DFT (PBE) predicts that LiY2FeO6 (space group P2_1/c) has a calculated band gap of 1.02 eV.

r2SCAN meta-GGA gives ZrFeRh2 (space group Fm-3m) a calculated band gap of 0.00 eV.

HSE06 hybrid DFT gives AcNbO4 (space group P2/c) a calculated min. direct gap of 5.25 eV.

r2SCAN+rVV10 gives CdFe2Se4 (space group P222) a largest atom-resolved magnetic moment of 3.30 Bohr magnetons and a μ_0M of 0.00 T.

HSE06 hybrid DFT predicts that Lu2BeO4 (space group I4/mmm) has a calculated band gap of 3.96 eV.

r2SCAN+rVV10 predicts that AgAuCl2 (space group P4_122) has a volumetric mass density of 6.34 g/cm3, a decomposition energy ΔE_d (compound minus competing phases) of 48 meV atom⁻¹ and a cohesive energy E_c of 2.86 eV atom⁻¹.

HSEsol gives Rb2AlS2I (space group Ama2) a net spin moment of 0.00 μB per atom.

r2SCAN+U gives Ni3Sb4O6F6 (space group I-43m) a calculated min. direct gap of 3.61 eV.

r2SCAN meta-GGA predicts that Zr8Nb3Zn5 (space group Pm-3m) (no spin) has a formation energy per atom of -0.13 eV atom⁻¹.

r2SCAN+rVV10 predicts that dimanganese trioxide (space group Pbcn) has a net spin moment of 0.00 μB per atom.

DFT (PBE) gives Ti2Fe3Al2 (space group P6/mmm) a net spin moment of 0.27 μB per atom.

r2SCAN+U gives IrVF6 (space group R-3) (remark: the magnetic order is undecided) a largest atom-resolved magnetic moment of 1.55 Bohr magnetons, a μ_0M of 0.00 T and an energetic preference for ferromagnetism over the lowest-lying alternative ordering of 0.0 meV per magnetic atom.

r2SCAN+rVV10 gives PdGa2S4 (space group P4_2/mnm) a net spin moment of 0.00 μB per atom.

HSE06 hybrid DFT gives CaWMoO7 (space group Pma2) a calculated min. direct gap of 5.17 eV.

r2SCAN+rVV10 gives Cs2LiAcBr6 (space group Fm-3m) a net spin moment of 0.00 μB per atom.

r2SCAN meta-GGA predicts that Eu2FeP2 (space group Ibam) has a formation energy per atom of -1.06 eV atom⁻¹.